With GGA-PBEsol, we obtain for MnMg2Se3 in Imm2 (↑↑ spin arrangement) a maximum spin magnetic moment on a single atom of 4.245 μ_B.